Q: What does rev-vdW-DF2 give for tin(II) oxide (SnO) in Pca2_1, orthorhombic (-1.5% axial strain in the [100] direction)?
A: The energy at which optical absorption first reaches 10 per micrometre is 2.621 eV, the spectral reflectance at 589 nm is 26.77 %, the n(589 nm) is 3.144, the absorption index k at 589 nm is 0.002, the n(193 nm) is 1.680 and the absorption index k at 193 nm is 1.248.
As measured, unstrained SnO (P4/nmm) has a refractive index of 2.78 (at 589 nm).

Task: estimate the r²SCAN result for CrNaSe2 in P-3m1, trigonal.
Answer: frequency of the lowest Γ-point optical mode (negative values denote imaginary frequencies) 125.8 cm-1

Task: estimate the HSE result for Sc3BN4 in Imm2.
Answer: theoretical density 3.400 g/cm3, avg. NN distance rNN 1.834 Å, length of lattice vector a 3.178 Å, lattice parameter b 10.05 Å and lattice constant c 6.170 Å

Q: What does HSE give for K4Na2SbBi in P-6m2, hexagonal (-3.6% axial strain in the [1-100] direction)?
A: The calculated band gap is 0.54 eV.

Task: estimate the HSE result for SiO2 in P21/c (-1% biaxial strain in the (001) plane).
Answer: calculated band gap 7.53 eV
Measurements on unstrained SiO2 (α-quartz, P3121) find a band gap of 8.9 eV.

Q: What does GGA-PBEsol give for Hf6NO in P-3?
A: The density of states within about 0.4 eV of the Fermi energy is 0.548 states/eV per atom.

Q: What does GGA-PBEsol give for Sn5Ge3O8 in I4mm (on the lattice of Pb5Ge3O8)?
A: The energy at which optical absorption first reaches 10 per micrometre is 2.365 eV, the spectral reflectance at 589 nm is 30.89 %, the n(589 nm) is 3.492, the absorption index k at 589 nm is 0.178, the n(193 nm) is 1.746 and the absorption index k at 193 nm is 1.258.

Q: What does PET-MAD-S 1.6 (machine-learned potential) give for TlAgGeF6 in F-43m, cubic?
A: The frequency of the lowest Γ-point optical mode (negative values denote imaginary frequencies) is 24.00 cm-1.

Q: What does r²SCAN give for Cu5MgS5Se in P3m1, trigonal (biaxial ε∥ = -1.5%, (0001) plane)?
A: The atomic volume is 18.2 Å^3/atom.

Q: What does r²SCAN give for Al3Ni2 in I4/mmm, tetragonal?
A: The theoretical density is 5.297 g/cm3, the avg. NN distance rNN is 2.457 Å, the length of lattice vector a is 2.965 Å, the lattice constant c is 14.14 Å and the average distance from the Ni site to its 8 nearest neighbors is 2.491 Å.
In the lab, Al3Ni2 (hexagonal, P-3m1) shows a density of 4.76 g/cm³.

Task: estimate the OFR2 result for TiAl7 in Fm-3m (+1% biaxial strain in the (001) plane).
Answer: atomic volume 15.9 Å^3/atom

Q: What does GGA-PBEsol give for SnInPd2 in Pmmm, orthorhombic?
A: The formation energy per atom is -0.34 eV/atom.

Task: estimate the DFT-LDA result for Ge2TeSe6 in C2/m, monoclinic (biaxial ε∥ = +0.8%, (010) plane).
Answer: density of states within about 0.2 eV of the Fermi energy 0.170 states/eV per atom

Task: estimate the GGA-PBEsol result for NiPdTi2Si4 in Pm, monoclinic (cell parameters taken from Hf2PdNiSi4).
Answer: density of states within about 0.2 eV of the Fermi energy 0.641 states/eV per atom

Q: What does HSE12 give for In2Sc6N in Fm-3m, cubic?
A: The calculated band gap is 0.00 eV.

Task: estimate the HSE result for ordered Cs0.5K0.5ZnAs in P-3m1, trigonal.
Answer: calculated band gap 1.04 eV

Task: estimate the GGA-PBEsol result for Cu7Ti2 in Fmmm, orthorhombic (cell parameters taken from Ti2Co7).
Answer: bulk modulus B0 239 GPa

Q: What does GGA-PBEsol give for Ir4MnLu2As3 in P-4m2, tetragonal (remark: not the ground state)?
A: The formation energy per atom is -0.60 eV/atom.

Q: What does PET-MAD-S 1.6 (machine-learned potential) give for ordered LaGe0.25Si0.75 in Pmm2, orthorhombic (biaxial ε∥ = +1.5%, (001) plane)?
A: The atomic volume is 26.3 Å^3/atom.

Task: estimate the HSE result for Pb2OPo in P4/nmm.
Answer: calculated minimum vertical band gap 1.144 eV

Task: estimate the GGA-PBEsol result for RhNi3Cu4 in I4/mmm.
Answer: total magnetic moment per atom 0.18 μ_B/atom

Task: estimate the GGA-PBEsol result for Ga4AuAgPt2 in Pm, monoclinic (biaxial ε∥ = +2%, (010) plane).
Answer: density of states within about 0.2 eV of the Fermi energy 0.240 states/eV per atom and mean in-plane stress (negative in compression) 1.980 GPa

Task: estimate the MACE-MPA-0 (machine-learned potential) result for AgAlSnO4 in I-4.
Answer: frequency of the lowest Γ-point optical mode (negative values denote imaginary frequencies) 36.90 cm-1

Q: What does MACE-MPA-0 (machine-learned potential) give for In2AuPd2Co in P-4m2, tetragonal?
A: The atomic volume is 17.9 Å^3/atom.

Task: estimate the PET-OMat-S (machine-learned potential) result for vanadium(II) selenide (VSe) in P6_3/mmc, hexagonal (biaxial ε∥ = -2%, (0001) plane) (remark: not the ground state).
Answer: strain energy per atom 9.969 meV per atom and mean in-plane stress (negative in compression) -4.262 GPa

Q: What does vdW-DF-cx give for Al3Rh2Fe in P4/mmm, tetragonal?
A: The density of states within about 0.2 eV of the Fermi energy is 0.548 states/eV per atom.

Q: What does r2SCAN+D3(BJ)-ATM give for C26H12F2N2O4 in P2_1/c, monoclinic (at a pressure of 2 GPa)?
A: The calculated minimum vertical band gap is 1.558 eV.

Task: estimate the optB88-vdW result for 1T-hafnium(IV) sulfide in P-3m1, trigonal.
Answer: electron band mass 0.61 m0

Q: What does HSE give for CuNa2F4 in P2_1/c, monoclinic (biaxial ε∥ = +2.4%, (010) plane)?
A: The largest atomic spin magnetic moment is 0.810 μ_B.

Task: estimate the vdW-DF2 result for PtMn2Sc3Ge3 in Amm2, orthorhombic (FM spin arrangement).
Answer: formation energy per atom -0.58 eV/atom

Task: estimate the PET-MAD-S 1.6 (machine-learned potential) result for Ba2SnIn in Cm (-4.5% uniaxial strain along [100]).
Answer: strain energy per atom 9.697 meV per atom and uniaxial stress σ (positive in tension) -1.512 GPa

Task: estimate the HSE06+D3 result for C2N2Te in Cmce, orthorhombic (at a pressure of 4.5 GPa).
Answer: calculated minimum vertical band gap 3.850 eV and directionally averaged hole effective mass (harmonic mean) 0.892 m0